optPBE-vdW gives PbTe$_{3}$ (lead telluride) (P4/nmm) a mean atomic volume of 35 A^3/atom.
r²SCAN predicts that Ga$_\text{Sn}$ in ordered PbSnSe$_{1.5}$Te$_{0.5}$ (Pmmm) (1 in 8) has a unit-cell edge length a of 4.343 angstrom, a b-axis length of 6.207 angstrom, a unit cell dimension c of 8.732 angstrom, a doped-site bond distance d$_{avg}$, averaged over the 6 nearest neighbours of 3.095 angstrom and a relative change in volume per atom of -1.005 %.
BEEF-vdW gives neutral V$_\text{Al}$ in Cr$_{6}$AlP (chromium aluminum phosphide) (Pm$\bar{3}$) (32-atom cell) a density of states within about 0.4 eV of the Fermi energy of 0.737 states/eV per atom.
DFT-LDA predicts that the (100) surface of Ir4Rh4Ni (I4/mmm) (8.0 Å film) (remark: doubtful: it includes the strain energy of another functional's geometry) has a surface energy σ of 3.8 J/m2.
GGA-PBEsol gives a neutral C interstitial in Ti6GaSn2 (P31m) (27-atom cell, from the pure elements) a formation energy of -0.5 eV.
HSE gives the V-Al compound V$_{3}$Al (Cmmm) a density of states within about 0.2 eV of the Fermi energy of 0.803 states/eV per atom and a Fermi-surface average of v$_{F}$ of 3.724 10⁵ m/s.
MS-PBEl predicts that BaCuSn2 (Cmcm) has a density of states within about 0.2 eV of the Fermi energy of 0.422 states/eV per atom.
HSE predicts that the (001) surface plane of SrCuInSe$_{3}$ (strontium copper indium selenide) (P2$_{1}$/m) (17.0 Å film) has a surface energy σ of 0.3 J/m2.
PET-OMat-S (machine-learned potential) predicts that SrFeN$_{2}$ (strontium iron nitride) (P2$_{1}$/c) has an E$_{f}$ of -0.6 eV/atom.
r²SCAN predicts that In$_{6}$AlN$_{7}$ (indium aluminum nitride) (R3m) has a unit-cell edge length a of 3.469 angstrom and a unit cell dimension c of 59.85 angstrom.
GGA-PBEsol gives the Rh-Pd-Ni-Al compound RhPdNiAl (F$\bar{4}$3m) a density of states within about 0.2 eV of the Fermi energy of 1.209 states/eV per atom, a Fermi-surface average of v$_{F}$ of 1.574 10⁵ m/s, a spin polarization around the Fermi energy of -60.83 %, a Voigt–Reuss–Hill shear modulus of 59.36 GPa, a Hill-averaged Young's modulus of 162.6 GPa and a C$_{11}$ of 231.3 GPa.
PBEsol+D3(BJ) predicts that the (110) surface plane of cubic AlAs (4.0 Å film) has an E$_{vac}$ − E$_{CBM}$ of 3.8 eV. Measurements on AlAs (zincblende, F-43m) find an electron affinity of 3.5 eV (298 K).